{"formula": "LaBi2Sb2", "sg": "Cmcm", "case": "(110) surface, 8.8 Å film", "xc": "optPBE-vdW", "density of states N(E) averaged over approximately E_F ± 0.2 eV [states/eV per atom]": 0.638}
{"formula": "AuIn6Pd5 (001)", "sg": "P2/m, monoclinic", "case": "14.0 Å film", "xc": "r²SCAN", "remark": "doubtful: it includes the strain energy of another functional's geometry", "specific surface energy [J/m^2]": 0.7}
{"formula": "CoIrSiTi", "sg": "F-43m, cubic", "xc": "PBEsol+DMFT", "remark": "not the ground state", "maximum PM-phase persistent d-shell moment [μB]": 1.345, "largest equal-time local magnetic moment of any d shell [μB]": 1.686}
{"formula": "AlLa2O6Y", "sg": "R-3, rhombohedral", "case": "calcium-for-yttrium substitution (Ca_Y), 1 in 4", "xc": "AM05", "remark": "doubtful: it includes the strain energy of another functional's geometry", "substitution energy [eV]": 3.6}
{"formula": "CaMgO6Sn2", "sg": "R3, rhombohedral", "xc": "SevenNet-0 (machine-learned potential)", "atomic volume [Å³ per atom]": 13}
{"formula": "Pt3Yb (111)", "sg": "Pm-3m, cubic", "case": "9.3 Å film", "xc": "HISS", "electron work function [eV]": 4.2}
{"formula": "CdPb2Se2Te (010)", "sg": "Immm, orthorhombic", "case": "12.1 Å film", "xc": "HSE06", "computed direct band gap [eV]": 0.776}
{"formula": "Bi2Ge3O9", "sg": "P63/m, hexagonal", "case": "selenium-for-oxygen substitution (Se_O) (next to 1 Ge), 1 in 18", "xc": "r²SCAN", "lattice parameter a [Å]": 7.119, "c-axis length [Å]": 10.20, "average distance from the dopant site to its nearest neighbor [Å]": 2.281, "change in average atomic volume [%]": 5.571}
{"formula": "SrGaBi", "sg": "Pnma", "case": "(010) surface, 9.7 Å film", "xc": "r²SCAN", "valence band maximum below the vacuum level [eV]": 3.7}
{"formula": "Nb2CoNi3", "sg": "P63/mmc", "case": "(10-10) surface, 8.2 Å film", "xc": "PBEsol", "avg. NN distance r_NN [Å]": 2.442, "separation of the film's two opposite outermost atomic planes [Å]": 6.932, "closest atom–atom distance [Å]": 2.271}
{"formula": "CaNi4Sn6 (001)", "sg": "I-42m, tetragonal", "case": "9.4 Å film", "xc": "GAM", "remark": "doubtful: it includes the strain energy of another functional's geometry", "specific surface energy [J/m^2]": 0.4}
{"formula": "NiPdZn5", "sg": "P4/mmm, tetragonal", "xc": "rVV10", "density of states N(E) averaged over approximately E_F ± 0.4 eV [states/eV per atom]": 0.353}
{"formula": "Cu2Ta (11-20)", "sg": "P6/mmm, hexagonal", "case": "10.5 Å film", "xc": "vdW-DF3-opt1", "computed energy gap [eV]": 0.0}
{"formula": "NbPd", "sg": "C2/m", "xc": "PBEsol", "wavenumber of the lowest-lying optical phonon at the Brillouin zone centre (negative if imaginary) [1/cm]": 111.7}
{"formula": "Co2Sc3Si4 (010)", "sg": "C2/m, monoclinic", "case": "3.9 Å film", "xc": "PBEsol", "electron work function [eV]": 3.4}
{"formula": "Hf3Se (100)", "sg": "I-4, tetragonal", "case": "10.8 Å film", "xc": "r²SCAN", "computed energy gap [eV]": 0.0}
{"formula": "Al6Co5Fe (010)", "sg": "Cmmm, orthorhombic", "case": "6.0 Å film", "xc": "PBEsol", "electron work function [eV]": 4.9}
{"formula": "MoSiTa", "sg": "P-62m, hexagonal", "xc": "HSE06", "remark": "doubtful: it includes the strain energy of another functional's geometry", "ΔH_f [eV/atom]": -0.6}
{"formula": "C5Nb2WZr2", "sg": "Cm, monoclinic", "case": "neutral vacant zirconium site (Va_Zr) (site 1 of 2), 30-atom cell", "xc": "r²SCAN", "density of states N(E) averaged over approximately E_F ± 0.4 eV [states/eV per atom]": 0.260}
{"formula": "CdPb3S4", "sg": "Imm2, orthorhombic", "xc": "optB88-vdW", "electron band mass [m_e]": 0.31}
{"formula": "CaMg2Y3", "sg": "P4/mmm, tetragonal", "xc": "PBEsol", "density of states N(E) averaged over approximately E_F ± 0.4 eV [states/eV per atom]": 1.174}
{"formula": "ceria (cerium dioxide)", "xc": "vdW-DF-cx+U+SOC", "computed largest energy gap near the Fermi level [eV]": 2.345, "computed gap between the highest occupied and lowest unoccupied levels [eV]": 2.345, "measured": "band gap 3.2 eV (bulk)"}
{"formula": "Mo5Nb2Ta", "sg": "I4/mmm, tetragonal", "case": "zirconium-for-niobium substitution (Zr_Nb), 1 in 8", "xc": "HSE06", "substitution energy [eV]": 0.7}
{"formula": "ordered MgIn0.5Ga0.5", "sg": "P4/mmm, tetragonal", "xc": "r²SCAN", "density of states N(E) averaged over approximately E_F ± 0.4 eV [states/eV per atom]": 0.336}
{"formula": "AlV3 (110)", "sg": "P4/mmm, tetragonal", "case": "8.6 Å film", "xc": "LDA", "remark": "doubtful: it includes the strain energy of another functional's geometry", "specific surface energy [J/m^2]": 2.6}
{"formula": "GeNi5Si", "sg": "P4/mmm, tetragonal", "xc": "LDA", "density of states N(E) averaged over approximately E_F ± 0.4 eV [states/eV per atom]": 0.464}
{"formula": "Ge3Y5", "sg": "P63/mcm, hexagonal", "case": "platinum-for-germanium substitution (Pt_Ge), 1 in 12", "xc": "vdW-DF2", "density of states N(E) averaged over approximately E_F ± 0.4 eV [states/eV per atom]": 0.703}
{"formula": "La2PoTe", "sg": "P4/mmm, tetragonal", "xc": "WC", "remark": "doubtful: it includes the strain energy of another functional's geometry", "energy of mixing ΔE_mix (reference states: LaPo and LaTe, both in space group Fm-3m) [meV per atom]": 7.880}
{"formula": "C15 Co2Zr", "sg": "Fd-3m, cubic", "case": "yttrium-for-zirconium substitution (Y_Zr), 1 in 8", "xc": "optB88-vdW", "density of states N(E) averaged over approximately E_F ± 0.4 eV [states/eV per atom]": 1.245}
{"formula": "KScSe2", "sg": "R3m, rhombohedral", "xc": "r²SCAN", "ΔH_f [eV/atom]": -1.9}
{"formula": "Hf4N5", "sg": "I4/m, tetragonal", "case": "phosphorus-for-nitrogen substitution (P_N) (4-fold site), 1 in 20", "xc": "HSE06", "density of states N(E) averaged over approximately E_F ± 0.4 eV [states/eV per atom]": 0.161}
{"formula": "TiPt6Ga", "sg": "P4/mmm", "case": "Fe substituting for Pt (next to 2 Ga, 8 Pt and 2 Ti), 1 in 24", "xc": "HSE06", "density of states N(E) averaged over approximately E_F ± 0.4 eV [states/eV per atom]": 0.292, "spin polarization near E_F [%]": -11.26, "total spin moment per cell [μB]": 4.856, "maximum site-projected spin moment [μB]": 3.469}